Computed values

compound  symmetry  functional  remark  total magnetic moment per atom [μB per atom]
rhombohedral Ca1 Cd1 S2  R-3m, rhombohedral  r²SCAN+rVV10  -  0.00
GaAlSb2  P-4m2  r²SCAN+rVV10  -  0.00
W9PbAs2  P4/mmm  r2SCAN  -  0.00
tetragonal Li1 O8 Pa2 Ta1  P-42m, tetragonal  r2SCAN  -  0.00
rhombohedral Pt15 Sn2 Ta2 Tm1  R-3m, rhombohedral  r2SCAN  4f moments left out  0.00
monoclinic H4 O4 Si3  P21/c, monoclinic  r²SCAN+D4  -  0.00
rhombohedral F6 Pd1 Ti1  R-3, rhombohedral  r2SCAN  -  0.00
Al3RuO6  R32  r2SCAN  -  0.00
tetragonal Ba1 Hf1 Na1 O6 Sb1  P42/mmc, tetragonal  HSE06  -  0.00
tetragonal Co1 Fe6 Zn1  P4/mmm, tetragonal  r2SCAN  -  2.23
monoclinic Cu1 Ga1 Si1 Te4  Pc, monoclinic  r²SCAN+rVV10  -  0.00
NaHf5S8  P2/m  r2SCAN  -  0.00
BaCrO4  Pnma  r²SCAN+U  -  0.00
orthorhombic Al1 Ba3 H1 O4  Pnma, orthorhombic  r²SCAN+rVV10  -  0.00
hexagonal iron diboride (FeB2)  P63/mmc, hexagonal  r2SCAN  -  0.00
OsAs2Se  P21/c  PBEsol  -  0.00
orthorhombic Mg1 O4 Sn1 Zn1  Imma, orthorhombic  r2SCAN  -  0.00
orthorhombic neodymium orthoborate  -  r2SCAN  4f moments left out  0.00
monoclinic Al3 Cd2 Cu3 Se2 Te8 Zn2  C2, monoclinic  r2SCAN  -  0.00
monoclinic K2 Nb1 O6 Ta1  Pm, monoclinic  r2SCAN  -  0.00
Ni3Sn-type lanthanum trialuminide  P63/mmc, hexagonal  PBEsol  -  0.00
monoclinic Bi7 O32 Tl1 V8  P2, monoclinic  r2SCAN  -  0.00
InAl4N5  P21  HSE06  -  0.00
orthorhombic Cs4 Hf1 O4  Ibam, orthorhombic  r²SCAN+rVV10  -  0.00